Simulation summary

crystal; system; theory; remark; result
amorphous HfO₂ with a surface OH density of 6.7 nm⁻²; Cl atom (bonded to Ta, and to Hf of the surface) of intact adsorbed TaCl5, 0.84 nm⁻² coverage; r2SCAN ΔSCF on r2SCAN+rVV10 geometries; "not checked against measurements; one small patch, and a learned potential made the glass; a bond of the surface opens"; "Cl 2p3/2 BE shift from the 5-atom average of Cl bonded to Ta in gas-phase TaCl₅ -2.65 eV; Cl 2p3/2 initial-state CLS relative to the Cl bonded to Ta in the free TaCl₅ molecule, mean of 5 such atoms -1.77 eV; final-state (screening) contribution to the Cl 2p3/2 binding-energy shift relative to Cl bonded to Ta in gaseous TaCl₅, averaged over 5 such atoms -0.88 eV"
hydroxylated α-Al₂O₃(1-102) (4.1 terminal OH/nm², 4.1 bridging OH/nm²); "Cl atom (in Cl3Si; bonded to Si; one of 3 alike) of reacted SiCl4 (split into Cl3Si (on O) and Cl (on Al)), 0.82 nm⁻² coverage"; r2SCAN ΔSCF on r2SCAN+rVV10 geometries; "not checked against measurements; other products may be lower"; "Cl 2p3/2 binding energy minus that of Cl bonded to Si in gaseous SiCl₄ -0.68 eV; Cl 2p3/2 binding-energy shift excluding final-state relaxation, relative to Cl bound to Si in gaseous SiCl₄ 0.20 eV; final-state component ΔE_final of the Cl 2p3/2 shift from Cl bonded to Si in SiCl₄ gas -0.88 eV"
Ge(100)-(2×1):H,OH with one of each on every dimer and all OH along the same edge of the row; "Cl atom (bonded to Ge of the surface; accepting an H bond from O) of reacted HCl (split into Cl (on Ge) and H2O (with OH from the slab, with no bond to the surface)), 0.78 nm⁻² coverage"; r2SCAN ΔSCF on r2SCAN+rVV10 geometries; "not checked against measurements; other products may be lower"; "Cl 2p3/2 binding energy minus that of Cl bonded to H in gaseous HCl -3.84 eV; Cl 2p3/2 binding-energy shift excluding final-state relaxation, relative to Cl bound to H in gaseous HCl -0.37 eV; final-state component ΔE_final of the Cl 2p3/2 shift from Cl bonded to H in HCl gas -3.47 eV"
bare Ta(110); "Cl atom (bonded to 3 Ta of the surface; one of 2 alike) of reacted SiH2Cl2 (split into SiH (on Ta), H (on Ta) and 2 × Cl (on Ta)), coverage 0.81 per nm²"; PBEsol ΔSCF on r2SCAN+rVV10 geometries; "not checked against measurements; other products may be lower"; Cl 2p3/2 BE shift (after adding the work function of the surface without adsorbates, reference: Cl attached to Si in SiH₂Cl₂ vapor) -2.03 eV
adsorbate-free W (110) facet; Cl atom (bonded to 3 W of the surface) of the adsorbed product of the step TiCl4 → TiCl3* + Cl*, 0.88 nm⁻² coverage; PBEsol ΔSCF on r2SCAN+rVV10 geometries; "not checked against measurements; the product may have lower forms"; Cl 2p3/2 BE shift (after adding the work function of the surface without adsorbates, reference: Cl attached to Ti in TiCl₄ vapor) -1.46 eV
hydroxylated hexagonal La2O3(0001), with 10.0 OH per nm²; "Cl atom (in Cl2HSi; bonded to Si; accepting an H bond from O; one of 2 alike) of reacted SiHCl3 (split into Cl2HSi (on O) and Cl (on La)), coverage 0.83 per nm²"; HSE06 ΔSCF on r2SCAN+rVV10 geometries; "not checked against measurements; one of several forms of this termination; the surface is metastable, as it has a lower form; other products may be lower; a little less sure, as it converged slowly"; Cl 2p3/2 binding energy minus that of Cl bonded to Si in gaseous SiHCl₃ -2.58 eV
Si(111), with one F on each top Si atom; Cl atom (bonded to Si of the surface) of reacted BCl3 (split into BCl2F (with F from the slab, with no bond to the surface) and Cl (on Si)), coverage 0.87 per nm²; PBEsol ΔSCF on r2SCAN+rVV10 geometries; "not checked against measurements; an idealized termination; other products may be lower"; Cl 2p3/2 binding energy minus that of Cl bonded to B in gaseous BCl₃ -1.62 eV
bare GaN (10-10) substrate; "Cl atom (in Cl4Si2; bonded to Si, and to Ga of the surface; one of 2 alike) of reacted Si2Cl6 (split into Cl4Si2 (on Ga and N) and 2 × Cl (on Ga)), 1.01 nm⁻² coverage"; HSE06 ΔSCF on r2SCAN+rVV10 geometries; "not checked against measurements; other products may be lower"; Cl 2p3/2 binding energy minus that of Cl bonded to Si in gaseous Si₂Cl₆ -1.23 eV
clean β-Si₃N₄(0001) surface; "Cl atom (bonded to Si of the surface; one of 2 alike) of reacted Si2Cl6 (split into Cl4Si2 (on N and Si) and 2 × Cl (on Si)), 0.67 nm⁻² coverage"; PBEsol ΔSCF on r2SCAN+rVV10 geometries; "not checked against measurements; the surface is metastable, as it has a lower form; other products may be lower"; Cl 2p3/2 binding energy minus that of Cl bonded to Si in gaseous Si₂Cl₆ -1.56 eV
SiO₂(101) (α-cristobalite, single SiOH: 4.9 nm⁻²); "Cl atom (in Cl3HW; bonded to W; Cl-W 2.32 Å; one of 2 alike) of the adsorbed product of the step O-WCl4* + AlHMe2 → O-WHCl3* + AlMe2Cl (earlier: WCl5 binds at O-H and loses Cl as HCl), 0.61 nm⁻² coverage"; HSE06 ΔSCF on r2SCAN+rVV10 geometries; "not checked against measurements; the product may have lower forms"; Cl 2p3/2 binding energy minus that of Cl bonded to H in gaseous HCl -3.22 eV
ZrO₂(-111) (monoclinic, hydroxylated, bridging OH at 4.5 nm⁻²); "Cl atom (bonded to Ti; one of 2 alike) of intact adsorbed TiCl4, 0.75 nm⁻² coverage"; HSE06 ΔSCF on r2SCAN+rVV10 geometries; "not checked against measurements; a bond of the surface opens"; Cl 2p3/2 binding energy minus that of Cl bonded to Ti in gaseous TiCl₄ -3.17 eV
Si0.5Ge0.5(100)-(2×1), with one H on each dimer atom; "Cl atom (in Cl3Zr; bonded to Zr; one of 3 alike) of the adsorbed product of the step Si-H* + ZrCl4 → Si-ZrCl3* + HCl, coverage 0.82 per nm²"; PBEsol ΔSCF on r2SCAN+rVV10 geometries; "not checked against measurements; one random arrangement of the alloy; the product may have lower forms"; Cl 2p3/2 binding energy minus that of Cl bonded to Zr in gaseous ZrCl₄ -2.07 eV
bare In₀.₅Ga₀.₅As (110) substrate; Cl atom (bonded to Cl, and to Ga of the surface) of intact adsorbed Cl2, 0.69 nm⁻² coverage; PBEsol ΔSCF on r2SCAN+rVV10 geometries; "not checked against measurements; the alloy is an ordered stand-in; at best metastable, as a reacted form is lower; less sure, as electrons probably drifted into a level that the hole pulls down"; BE(Cl 2p3/2) − BE(Cl 2p3/2, Cl bonded to Cl in Cl₂ gas) -4.16 eV
adsorbate-free Rh (111) facet; "Cl atom (bonded to P; one of 2 alike) of intact adsorbed PCl3, 1.01 nm⁻² coverage"; PBEsol ΔSCF on r2SCAN+rVV10 geometries; "not checked against measurements; at best metastable, as a reacted form is lower"; Cl 2p3/2 BE shift (after adding the work function of the surface without adsorbates, reference: Cl attached to P in PCl₃ vapor) -1.98 eV
adsorbate-free Mo (110) facet; "Cl atom (bonded to Ta, and to 2 Mo of the surface; one of 2 alike) of intact adsorbed TaCl5, 0.89 nm⁻² coverage"; r2SCAN ΔSCF on r2SCAN+rVV10 geometries; "not checked against measurements; at best metastable, as a reacted form is lower"; "ΔE_B(Cl 2p3/2) + Φ(adsorbate-free surface), relative to the average over 5 Cl bonded to Ta in gaseous TaCl₅ -2.17 eV; initial-state part of the Cl 2p3/2 shift (relative to Cl bonded to Ta in gaseous TaCl5, a mean over 5 such atoms, after adding the adsorbate-free surface's work function) 0.38 eV; final-state (screening) part of the Cl 2p3/2 shift (relative to Cl bonded to Ta in gaseous TaCl5, a mean over 5 such atoms, after adding the adsorbate-free surface's work function) -2.55 eV"
adsorbate-free Cu (110) facet; "Cl atom (in ClH2Si; bonded to Si) of the adsorbed product of the step SiH2Cl2 → SiH2Cl* + Cl*, 0.93 nm⁻² coverage"; RPBE ΔSCF on r2SCAN+rVV10 geometries; "not checked against measurements; the product may have lower forms"; Cl 2p3/2 BE shift (after adding the work function of the surface without adsorbates, reference: Cl attached to Si in SiH₂Cl₂ vapor) -3.13 eV
(2×2)-O_hcp/Ru(0001) at θ_O = 0.25; Cl atom (bonded to W, and to 2 Ru of the surface) of intact adsorbed WOCl4, 0.99 nm⁻² coverage; r2SCAN ΔSCF on r2SCAN+rVV10 geometries; "not checked against measurements; at best metastable, as a reacted form is lower"; "Cl 2p3/2 BE shift (after adding the work function of the surface without adsorbates, reference: Cl attached to W in WOCl₄ vapor) -1.89 eV; Cl 2p3/2 BE shift, initial-state part (adsorbate-free surface WF added, reference: Cl bonded to W in gas-phase WOCl₄) 0.78 eV; Cl 2p3/2 BE shift due to final-state effects, referenced to Cl bound to W in WOCl₄ vapor (WF of the adsorbate-free surface added to the BE) -2.67 eV"